{"compound": "gas-phase reaction GaH3 + H2S → GaH2(SH) + H2", "method": "transition-state theory on CCSD(T)//PBE0-D3(BJ)", "remark": "not checked against measurements; the barrier from the reactants' complex may be much higher", "log10 k_eff (s⁻¹) per molecule at 100 Pa co-reactant pressure and 200 °C": -0.7, "log10 k_eff (s⁻¹) per molecule at 100 Pa co-reactant pressure and 300 °C": 0.0, "log10 k_eff (s⁻¹) per molecule at 100 Pa co-reactant pressure and 400 °C": 0.6}
{"compound": "MeCp adsorbed on Sc/Si-terminated ScSi(010) (axes c < a < b)", "method": "rev-vdW-DF2", "net charge of the adsorbed species by Bader analysis [e]": -0.76, "ΔΦ upon adsorption (1 adsorbate per 1.16 nm²) [eV]": 0.14, "highest-frequency harmonic mode of the adsorbate [cm^-1]": 3141}
{"compound": "diamond cubic Si", "space_group": "Fd-3m", "system": "Fe_i–Zn_Si pair, N↑ − N↓ equivalent to 4 μB at q = 0 and 3 μB at q = -1", "method": "HISS", "remark": "such barriers missed their lab check, and real ones can be far lower", "ΔE_b for e⁻ capture (Marcus), initial charge state 0 [eV]": 0.35, "activation barrier for capture of a hole at charge -1, Marcus model [eV]": 1.74}
{"compound": "baddeleyite-type HfO2", "system": "V_O defect, at the O site with 4 Hf neighbors (average distance 2.20 Å), spin moment 0 μB in the 0 charge state and 1 μB in the -1 charge state", "method": "HISS", "remark": "such values missed their lab check", "E_rel (q = 0, from the q = -1 geometry) [eV]": 0.86, "Huang–Rhys factor for lattice relaxation after the charge-state change -1 → 0, evaluated in charge state 0": 23, "effective phonon energy ħΩ in charge state 0, along the 0/-1 configuration coordinate [meV]": 29, "E_rel (q = -1, from the q = 0 geometry) [eV]": 0.77, "Huang–Rhys factor for lattice relaxation after the charge-state change 0 → -1, evaluated in charge state -1": 20, "effective phonon energy ħΩ in charge state -1, along the 0/-1 configuration coordinate [meV]": 29}
{"compound": "zinc blende GaAs", "system": "P_Ga defect", "method": "DD-RSH-CAM", "most positive stable charge [e]": 2, "lowest value of q among the stable charge states [e]": 0.00}
{"compound": "a free-standing (110) film of 6 cation layers cut from tetragonal (P42/nmc) ZrO2", "system": "indexed on a 3.6 × 3.6 × 5.2 Å cell, with 2 × (O replaced by NH) on each face per 26 Å² cell", "method": "one-shot HSE06 on r2SCAN+rVV10 orbitals and geometries", "remark": "this method missed its lab check; it may have no barrier to the lower form; sensitive to the arrangement of H; only metastable; the k-mesh can miss a band edge", "E_vac − E_VBM(bulk) averaged over both surfaces [eV]": 6.91}
{"compound": "Ru", "space_group": "P63/mmc", "system": "O adatom on the (0001) surface, unreconstructed, with the B step (close-packed, with a triangular microfacet), on the vicinal (01-19) surface with terraces 10.5 Å wide on average, between A and B steps in turn, one O per 8.1 Å of step, with O at the step, bonded to 2 Ru of the step's edge and 1 Ru of the step's foot", "method": "DFT-PBEsol", "height relative to the unrelaxed step edge [Å]": 0.04, "Δx from the unrelaxed step edge (+x towards the lower terrace) [Å]": 1.28, "minimum O-Ru distance [Å]": 1.98}
{"compound": "aqueous conversion of [Zr(SO3)(OH)2(H2O)4] (dodecahedral, singlet, ligand bound by 2 O) to [Zr(SO3)(OH)2(H2O)2] (octahedral, singlet, ligand bound by 2 O)", "system": "balanced by liquid water; ligand, in any protonation state: sulfite", "method": "ωB97M-V/SMD//B3LYP-D4 with no outer waters", "remark": "not checked against measurements", "standard ΔG at 25 °C [kJ mol⁻¹]": -9.8}
{"compound": "pristine W(110)", "system": "N atom (bonded to 2 H and N, and to W of the surface; one of 2 alike) of intact adsorbed N2H4, surface concentration Γ = 0.88 nm⁻²", "method": "r2SCAN+rVV10", "bond length d(N-H) [Å]": 1.02, "N–N bond length [Å]": 1.46, "length of the N-W bond to the substrate [Å]": 2.28, "Δz above the uppermost heavy atom of the adsorbate-free surface [Å]": 2.2}
{"compound": "surface reaction SiFCH3_ads → CH3_ads + SiF_ads over Mo(110)", "method": "harmonic transition-state theory on optB88-vdW//rev-vdW-DF2", "remark": "the same calculation in rev-vdW-DF2 missed its lab check on barriers", "200 °C forward rate constant, log10(k/s⁻¹)": 9.6, "300 °C forward rate constant, log10(k/s⁻¹)": 10.2, "400 °C forward rate constant, log10(k/s⁻¹)": 10.6, "base-10 logarithm of the per-site reverse rate constant in s⁻¹ at 300 °C and unit coverages": 3.9}
{"compound": "slab of Pca2_1 Hf0.5Zr0.5O2(111) in contact on both sides with the (111) surface of short-circuited gold electrodes", "system": "6 cation layers, ordered cation arrangement, fcc gold pseudomorphic to the film, single ferroelectric domain, abrupt junctions, P relative to centrosymmetric cubic fluorite", "method": "r2SCAN+rVV10", "remark": "this method missed its lab check; the electrode is strained by up to 7.2%; an electrode reconstructed; includes any change in the interface's bonding", "Φ_n(P away from electrode) − Φ_n(P toward electrode) [eV]": 0.36, "change in electron Schottky barrier height on polarization reversal, scaled to a thick film (P away from minus toward the electrode) [eV]": 0.43, "effective interfacial screening length [Å]": 0.060}
{"compound": "gas-phase reaction MoOCl4 + SiH(OSiH3)3 → MoH(OSi(OSiH3)3)Cl4", "system": "second reactant: a molecular model of a hydride; surface modeled: silica", "method": "transition-state theory with Eckart tunneling on r2SCAN-D4//ωB97X-D3(BJ)", "remark": "not checked against measurements", "log₁₀[k_∞(100 °C)/(cm³ molec⁻¹ s⁻¹)]": -29.0, "log₁₀[k_∞(200 °C)/(cm³ molec⁻¹ s⁻¹)]": -26.3, "log₁₀[k_∞(300 °C)/(cm³ molec⁻¹ s⁻¹)]": -24.5, "log₁₀[k_∞(400 °C)/(cm³ molec⁻¹ s⁻¹)]": -23.2}
{"compound": "amorphous In-Ga-Zn oxide (In:Ga:Zn = 4:2:3)", "system": "O atom (bonded to 3 In; 2.77 Å from the defect) at an O vacancy (charge 0; the missing O was bonded to 2 In and 2 Ga; nearest metals Ga at 1.5 Å, Ga at 1.9 Å, In at 2.4 Å, In at 2.5 Å and Zn at 3.5 Å)", "method": "LAK on r2SCAN geometries", "remark": "such values missed their lab check; a learned potential made the glass; it may ionize in a larger cell", "C_Q (e²qQ/h) of ¹⁷O [MHz]": 4.38}
{"compound": "ligand exchange [MoO2(C6H5O2)(OH)(H2O)] + C6H6O2 → [MoO2(C6H5O2)2] + 2 H2O in water", "system": "ligand, in any protonation state: catecholate", "method": "ωB97M-V/C-PCM//B3LYP-D4 with no outer waters", "remark": "not checked against measurements, and ωB97M-V/SMD's mean absolute error on binding constants is 8.1 log units", "logarithmic equilibrium constant log K at 25 °C": 0.1}
{"compound": "AlHCl⁺ + H + 2e⁻ channel in electron ionization of gaseous AlH2Cl", "method": "CCSD(T)//ωB97X-D3(BJ)", "remark": "not checked against measurements", "reaction threshold energy from thermochemistry at 0 K [eV]": 10.99}
{"compound": "LiRhIn2", "space_group": "Fm-3m", "method": "DFT-r2SCAN", "remark": "not checked against measurements", "ρ₀λ figure of merit in the constant-mean-free-path approximation [×10⁻¹⁶ Ω m²]": 9.47}